Relaxed structures from a DFT study of Co on C's site at the 90° Shockley partial in C (Fd-3m)

They can include metastable forms and reference structures, such as a clean host or a free molecule. Learned potentials proposed many of the starting structures, and made any amorphous part.

The defect in the dipole's cell (C575Co, charge -2, net moment 1 μB), relaxed in r2SCAN:
576
Lattice="12.3639 -12.4029 0.0097 13.8274 12.4029 -0.0127 0 0 10.0687" pbc="T T T"
C 12.92 -10.569 0.016
C 14.332 -10.035 0.018
C 9.897 -8.535 0.011
C 14.275 -8.491 0.013
C 11.353 -7.998 0.012
C 15.699 -7.957 0.01
C 6.913 -6.469 0.012
C 11.334 -6.444 0.011
C 15.689 -6.43 0.009
C 8.388 -5.932 0.004
C 12.796 -5.925 0.011
C 12.819 -4.379 0.011
C 17.153 -4.401 0.008
C 14.287 -3.869 0.01
C 18.6 -3.914 0.018
C 5.401 -3.848 0.004
C 9.895 -3.845 0.008
C 18.648 -2.385 0.033
C 9.96 -2.29 0.011
C 14.359 -2.326 0.011
C 2.361 -1.813 0.016
C 11.478 -1.79 0.011
C 15.829 -1.823 0.01
C 15.959 -0.275 0.013
C 2.197 -0.245 0.034
C 11.628 -0.245 0.021
C 0.711 0.264 0.018
C 4.98 0.319 0.047
C 13.113 0.261 0.011
C 22.33 1.73 -0.002
C 13.251 1.806 0.01
C 17.659 1.753 0.008
C 4.832 1.895 0.007
C 8.996 1.929 0.019
C 19.217 2.24 0.031
C 14.739 2.316 0.009
C 23.784 2.314 0
C 10.43 2.376 0.008
C 19.243 3.823 0.026
C 10.485 3.9 0.004
C 14.813 3.861 0.007
C 20.742 4.341 0.006
C 11.933 4.393 0.004
C 16.297 4.369 0.008
C 11.956 5.924 0.001
C 16.315 5.925 0.004
C 7.639 5.952 -0.006
C 9.081 6.44 0.003
C 13.401 6.44 0
C 17.786 6.447 0.004
C 9.079 7.951 0.011
C 13.385 7.981 -0.003
C 17.766 8.011 -0.001
C 10.509 8.457 -0.005
C 14.822 8.506 -0.002
C 14.759 10.053 -0.002
C 11.863 10.538 -0.009
C 20.083 -1.916 0.102
C 8.774 0.447 0.176
C 20.462 -0.405 0.657
C 7.272 0.459 0.844
C 6.945 1.945 1.139
C 7.661 -3.815 1.235
C 7.674 -2.234 1.205
C 21.924 -0.447 1.15
C 8.326 2.476 1.249
C 5.48 4.462 1.23
C 10.742 -10.593 1.267
C 12.168 -10.053 1.271
C 12.102 -8.507 1.27
C 16.423 -8.467 1.262
C 9.138 -8.035 1.269
C 13.54 -7.981 1.27
C 9.123 -6.456 1.266
C 13.523 -6.439 1.269
C 17.842 -6.435 1.254
C 19.286 -5.952 1.262
C 6.175 -5.939 1.271
C 10.598 -5.93 1.269
C 14.97 -5.922 1.267
C 19.295 -4.452 1.272
C 10.616 -4.368 1.269
C 14.993 -4.388 1.268
C 6.168 -4.348 1.26
C 20.727 -3.967 1.302
C 12.102 -3.861 1.27
C 16.445 -3.889 1.267
C 20.73 -2.468 1.333
C 16.506 -2.352 1.268
C 3.131 -2.319 1.275
C 12.171 -2.314 1.273
C 22.133 -1.956 1.266
C 17.955 -1.874 1.277
C 4.59 -1.76 1.284
C 13.66 -1.807 1.27
C 9.263 -1.741 1.252
C 13.785 -0.26 1.272
C 18.074 -0.316 1.267
C 4.437 -0.197 1.344
C 9.515 -0.191 1.314
C 15.266 0.244 1.265
C 24.75 0.24 1.25
C 2.893 0.294 1.305
C 10.972 0.281 1.287
C 19.878 1.704 1.345
C 11.1 1.83 1.271
C 15.433 1.79 1.27
C 2.711 1.857 1.27
C 21.517 2.201 1.268
C 12.563 2.329 1.269
C 16.959 2.29 1.272
C 4.099 2.406 1.26
C 17.02 3.845 1.271
C 21.482 3.807 1.261
C 12.635 3.87 1.264
C 8.346 3.961 1.256
C 9.785 4.424 1.26
C 14.1 4.381 1.264
C 18.517 4.353 1.279
C 9.801 5.935 1.261
C 14.124 5.925 1.261
C 18.526 5.93 1.268
C 11.24 6.436 1.26
C 15.584 6.444 1.261
C 11.229 7.959 1.257
C 15.566 7.996 1.258
C 12.653 8.489 1.255
C 17.02 8.53 1.259
C 12.597 10.03 1.25
C 14.007 10.566 1.254
C 13.86 12.138 1.256
C 19.523 0.155 1.555
C 7.37 -0.158 2.318
C 22.535 0.185 2.449
C 6.204 2.472 2.436
C 12.923 -10.569 2.531
C 14.334 -10.034 2.535
C 9.901 -8.533 2.526
C 14.274 -8.493 2.529
C 11.355 -7.998 2.528
C 15.698 -7.966 2.525
C 6.915 -6.466 2.528
C 11.335 -6.444 2.527
C 15.686 -6.44 2.525
C 8.388 -5.927 2.522
C 12.796 -5.927 2.528
C 17.123 -5.936 2.518
C 12.818 -4.381 2.528
C 17.137 -4.425 2.524
C 8.394 -4.342 2.513
C 18.577 -3.96 2.525
C 14.284 -3.872 2.527
C 5.432 -3.817 2.524
C 9.89 -3.838 2.528
C 18.592 -2.474 2.539
C 22.837 -2.418 2.522
C 9.943 -2.279 2.534
C 14.352 -2.33 2.527
C 5.391 -2.219 2.516
C 2.354 -1.815 2.529
C 11.47 -1.787 2.537
C 15.815 -1.832 2.526
C 7.02 -1.698 2.452
C 15.932 -0.281 2.522
C 24.056 -0.295 2.488
C 2.192 -0.244 2.539
C 17.39 0.187 2.505
C 0.715 0.264 2.523
C 13.108 0.261 2.541
C 17.645 1.746 2.55
C 13.25 1.807 2.53
C 22.339 1.752 2.5
C 4.807 1.944 2.527
C 8.965 1.878 2.518
C 14.738 2.316 2.528
C 23.794 2.316 2.509
C 10.415 2.352 2.526
C 10.477 3.888 2.52
C 14.813 3.862 2.524
C 6.201 3.968 2.472
C 20.749 4.345 2.525
C 11.929 4.386 2.521
C 16.298 4.372 2.525
C 7.631 4.455 2.507
C 11.954 5.919 2.518
C 16.317 5.93 2.521
C 7.639 5.953 2.516
C 9.085 6.432 2.523
C 13.4 6.437 2.518
C 17.792 6.457 2.522
C 9.084 7.935 2.532
C 13.385 7.978 2.514
C 17.777 8.03 2.516
C 10.508 8.459 2.52
C 14.821 8.505 2.515
C 14.757 10.051 2.513
C 11.86 10.541 2.506
C 19.972 -1.947 2.637
C 11.617 -0.243 2.553
C 8.822 0.317 2.555
C 19.24 2.251 2.584
C 19.252 3.824 2.554
C 5.03 0.447 2.699
C 19.612 -0.452 2.967
C 6.52 0.455 3.377
C 18.127 -0.447 3.65
C 21.966 -0.325 3.722
C 6.848 1.934 3.671
C 10.739 -10.593 3.783
C 12.168 -10.055 3.789
C 12.101 -8.508 3.788
C 16.421 -8.462 3.789
C 9.154 -8.014 3.787
C 13.539 -7.983 3.788
C 9.133 -6.447 3.783
C 13.521 -6.442 3.787
C 17.843 -6.437 3.774
C 19.285 -5.95 3.784
C 6.176 -5.94 3.786
C 10.603 -5.925 3.785
C 14.966 -5.927 3.785
C 6.169 -4.351 3.78
C 10.62 -4.367 3.785
C 14.988 -4.396 3.786
C 19.294 -4.449 3.789
C 20.732 -3.97 3.799
C 12.104 -3.861 3.787
C 16.434 -3.902 3.784
C 7.657 -3.816 3.771
C 20.721 -2.467 3.821
C 16.486 -2.378 3.787
C 3.121 -2.328 3.782
C 12.175 -2.315 3.79
C 7.666 -2.23 3.754
C 17.917 -1.934 3.775
C 22.1 -1.903 3.765
C 4.558 -1.761 3.78
C 13.664 -1.807 3.788
C 9.224 -1.742 3.812
C 13.796 -0.26 3.792
C 4.288 -0.19 3.841
C 15.278 0.245 3.783
C 24.744 0.242 3.757
C 2.843 0.288 3.808
C 10.922 0.287 3.824
C 20.123 1.73 3.841
C 11.09 1.83 3.792
C 15.433 1.792 3.787
C 2.706 1.86 3.787
C 12.561 2.326 3.787
C 16.951 2.292 3.787
C 21.582 2.286 3.787
C 4.098 2.421 3.787
C 8.29 2.394 3.759
C 17.019 3.848 3.785
C 21.521 3.844 3.78
C 8.328 3.922 3.766
C 12.634 3.869 3.782
C 9.777 4.402 3.775
C 14.1 4.379 3.781
C 18.517 4.359 3.792
C 5.483 4.457 3.752
C 9.797 5.917 3.776
C 14.124 5.924 3.778
C 18.526 5.933 3.782
C 11.239 6.427 3.775
C 15.583 6.443 3.778
C 11.231 7.951 3.771
C 15.564 7.994 3.774
C 12.654 8.488 3.771
C 17.016 8.527 3.773
C 12.599 10.032 3.766
C 14.01 10.567 3.769
C 13.865 12.137 3.763
C 9.368 -0.195 3.861
C 20.51 0.17 3.926
C 6.428 -0.177 4.832
C 9.905 -8.529 5.048
C 14.274 -8.492 5.048
C 11.357 -7.996 5.048
C 15.698 -7.959 5.045
C 6.917 -6.465 5.046
C 11.336 -6.442 5.046
C 15.688 -6.433 5.044
C 8.391 -5.93 5.039
C 12.797 -5.925 5.046
C 17.129 -5.926 5.037
C 8.399 -4.351 5.03
C 12.819 -4.379 5.047
C 17.148 -4.408 5.042
C 14.287 -3.87 5.046
C 18.594 -3.927 5.048
C 5.401 -3.847 5.039
C 9.896 -3.844 5.043
C 22.836 -2.426 5.021
C 5.343 -2.291 5.029
C 9.96 -2.289 5.046
C 14.357 -2.326 5.047
C 11.479 -1.79 5.047
C 15.827 -1.829 5.042
C 6.797 -1.724 4.964
C 15.985 -0.283 5.017
C 24.09 -0.291 5.013
C 17.516 0.195 4.988
C 22.637 0.181 4.983
C 13.117 0.26 5.049
C 17.682 1.744 5.017
C 13.252 1.806 5.046
C 22.364 1.75 5.04
C 4.832 1.894 5.042
C 14.741 2.314 5.044
C 23.802 2.321 5.039
C 10.429 2.375 5.043
C 6.205 2.452 4.968
C 19.258 3.822 5.041
C 10.486 3.899 5.039
C 14.813 3.86 5.041
C 6.196 3.957 5.001
C 20.752 4.347 5.039
C 7.63 4.444 5.022
C 11.933 4.392 5.038
C 16.297 4.369 5.041
C 7.639 5.946 5.028
C 11.957 5.922 5.035
C 16.315 5.926 5.038
C 9.086 6.423 5.032
C 13.402 6.439 5.035
C 17.785 6.451 5.037
C 9.086 7.922 5.034
C 13.386 7.98 5.031
C 17.766 8.014 5.033
C 10.509 8.453 5.021
C 14.823 8.506 5.032
C 14.76 10.053 5.032
C 11.862 10.539 5.017
C 12.921 -10.569 5.052
C 14.333 -10.035 5.053
C 18.632 -2.403 5.052
C 20.08 -1.956 5.091
C 2.362 -1.812 5.05
C 2.198 -0.245 5.068
C 11.629 -0.245 5.058
C 0.712 0.264 5.051
C 4.98 0.319 5.082
C 8.996 1.929 5.054
C 19.254 2.24 5.052
C 8.774 0.447 5.211
C 20.362 -0.465 5.262
C 7.272 0.458 5.879
C 21.913 -0.46 6.15
C 7.674 -2.233 6.24
C 6.945 1.945 6.174
C 10.743 -10.593 6.306
C 12.169 -10.053 6.309
C 12.103 -8.507 6.307
C 16.423 -8.467 6.297
C 9.14 -8.035 6.306
C 13.54 -7.981 6.306
C 9.125 -6.455 6.302
C 13.524 -6.438 6.305
C 17.842 -6.435 6.289
C 19.284 -5.953 6.298
C 6.176 -5.938 6.304
C 10.599 -5.929 6.305
C 14.971 -5.92 6.303
C 19.295 -4.454 6.304
C 10.617 -4.367 6.305
C 14.996 -4.385 6.304
C 6.169 -4.348 6.295
C 20.739 -4 6.305
C 12.104 -3.86 6.306
C 16.45 -3.884 6.302
C 7.661 -3.815 6.27
C 20.747 -2.533 6.308
C 3.13 -2.319 6.31
C 12.174 -2.313 6.309
C 16.515 -2.345 6.302
C 22.128 -1.956 6.274
C 17.966 -1.864 6.302
C 4.59 -1.76 6.319
C 13.668 -1.805 6.307
C 9.264 -1.741 6.287
C 13.804 -0.261 6.304
C 18.109 -0.312 6.277
C 9.515 -0.191 6.349
C 19.564 0.145 6.292
C 15.307 0.245 6.295
C 24.747 0.24 6.282
C 2.892 0.294 6.34
C 10.973 0.281 6.323
C 19.897 1.697 6.327
C 11.101 1.83 6.307
C 15.448 1.788 6.298
C 2.711 1.857 6.305
C 21.523 2.197 6.302
C 12.565 2.328 6.304
C 16.972 2.282 6.298
C 4.098 2.406 6.295
C 8.325 2.475 6.284
C 17.025 3.842 6.296
C 21.486 3.807 6.296
C 12.635 3.87 6.299
C 8.346 3.96 6.292
C 9.785 4.423 6.295
C 14.101 4.38 6.298
C 18.52 4.354 6.301
C 5.48 4.462 6.266
C 9.802 5.931 6.296
C 14.125 5.925 6.295
C 18.527 5.931 6.294
C 11.24 6.435 6.292
C 15.585 6.444 6.295
C 11.23 7.958 6.287
C 15.566 7.996 6.293
C 12.653 8.49 6.287
C 17.02 8.53 6.293
C 12.596 10.031 6.282
C 14.006 10.566 6.286
C 13.858 12.138 6.287
C 4.436 -0.197 6.379
C 20.088 -0.527 7.419
C 7.37 -0.158 7.353
C 8.394 -4.342 7.548
C 22.839 -2.424 7.548
C 20.057 -1.975 7.531
C 7.02 -1.698 7.487
C 24.055 -0.295 7.518
C 22.531 0.169 7.508
C 22.318 1.73 7.547
C 23.781 2.308 7.549
C 6.204 2.473 7.471
C 6.201 3.969 7.507
C 7.631 4.457 7.542
C 13.384 7.979 7.548
C 17.777 8.028 7.55
C 10.509 8.459 7.547
C 14.82 8.505 7.549
C 14.755 10.051 7.547
C 11.859 10.541 7.535
C 12.922 -10.568 7.567
C 14.333 -10.033 7.57
C 9.896 -8.538 7.564
C 14.275 -8.491 7.565
C 11.353 -8 7.564
C 15.7 -7.963 7.561
C 6.914 -6.469 7.561
C 11.335 -6.445 7.563
C 15.689 -6.435 7.56
C 8.387 -5.928 7.556
C 12.797 -5.925 7.563
C 17.128 -5.927 7.553
C 12.822 -4.379 7.563
C 17.148 -4.41 7.559
C 14.291 -3.867 7.563
C 18.587 -3.93 7.561
C 5.432 -3.818 7.559
C 9.89 -3.838 7.563
C 18.629 -2.422 7.561
C 9.944 -2.279 7.568
C 14.365 -2.324 7.564
C 5.391 -2.219 7.551
C 2.353 -1.815 7.563
C 11.473 -1.786 7.571
C 15.84 -1.82 7.564
C 15.979 -0.273 7.561
C 2.189 -0.244 7.573
C 11.623 -0.243 7.585
C 17.477 0.21 7.575
C 0.712 0.264 7.557
C 8.822 0.317 7.59
C 13.12 0.262 7.572
C 13.256 1.806 7.562
C 17.665 1.755 7.575
C 4.807 1.944 7.561
C 8.965 1.878 7.553
C 14.746 2.314 7.559
C 19.223 2.256 7.59
C 10.415 2.353 7.561
C 19.246 3.826 7.563
C 10.477 3.889 7.556
C 14.816 3.86 7.556
C 20.745 4.341 7.556
C 11.93 4.387 7.556
C 16.301 4.368 7.556
C 11.954 5.92 7.552
C 16.319 5.928 7.553
C 7.639 5.957 7.551
C 9.084 6.435 7.558
C 13.4 6.438 7.552
C 17.793 6.453 7.553
C 9.085 7.938 7.561
C 5.029 0.447 7.733
C 6.52 0.455 8.411
C 6.848 1.934 8.705
C 10.732 -10.597 8.819
C 12.164 -10.056 8.824
C 12.1 -8.509 8.823
C 16.422 -8.46 8.823
C 9.143 -8.022 8.821
C 13.539 -7.982 8.823
C 9.129 -6.451 8.817
C 13.523 -6.439 8.821
C 17.845 -6.431 8.808
C 6.174 -5.943 8.82
C 10.601 -5.927 8.82
C 14.971 -5.922 8.819
C 19.286 -5.939 8.818
C 6.168 -4.353 8.814
C 10.619 -4.368 8.819
C 14.996 -4.387 8.821
C 19.296 -4.432 8.825
C 12.105 -3.86 8.821
C 16.449 -3.885 8.82
C 20.729 -3.946 8.834
C 7.656 -3.817 8.805
C 16.52 -2.354 8.823
C 20.739 -2.432 8.838
C 3.12 -2.329 8.816
C 12.178 -2.315 8.823
C 7.666 -2.231 8.788
C 17.974 -1.864 8.831
C 22.13 -1.913 8.804
C 4.558 -1.761 8.814
C 13.67 -1.805 8.821
C 9.224 -1.742 8.846
C 21.994 -0.387 8.789
C 13.804 -0.259 8.824
C 18.133 -0.346 8.842
C 15.291 0.247 8.82
C 24.74 0.239 8.795
C 2.842 0.288 8.842
C 11.092 1.831 8.825
C 15.439 1.792 8.821
C 20.007 1.776 8.845
C 2.706 1.861 8.822
C 21.526 2.249 8.817
C 12.563 2.327 8.819
C 16.954 2.294 8.823
C 4.098 2.422 8.821
C 8.29 2.395 8.794
C 17.018 3.846 8.819
C 21.505 3.829 8.814
C 8.328 3.925 8.801
C 12.635 3.87 8.815
C 9.775 4.407 8.812
C 14.101 4.379 8.814
C 18.514 4.352 8.824
C 5.484 4.46 8.786
C 9.795 5.926 8.813
C 14.125 5.924 8.811
C 18.526 5.928 8.815
C 11.238 6.43 8.81
C 15.584 6.441 8.811
C 11.228 7.954 8.806
C 15.564 7.993 8.808
C 12.652 8.489 8.805
C 17.016 8.525 8.808
C 12.596 10.032 8.801
C 14.008 10.567 8.804
C 13.862 12.138 8.799
C 4.287 -0.19 8.876
C 9.369 -0.195 8.894
C 10.924 0.288 8.856
Co 20.096 -0.032 9.029
C 6.428 -0.177 9.866
C 6.796 -1.724 9.998
C 22.625 0.163 10.025
C 6.206 2.453 10.002
C 6.197 3.959 10.035
C 17.131 -5.922 10.07
C 8.398 -4.352 10.064
C 22.839 -2.434 10.067
C 5.343 -2.292 10.063
C 24.091 -0.292 10.058
C 17.464 0.206 10.064
C 7.63 4.448 10.056
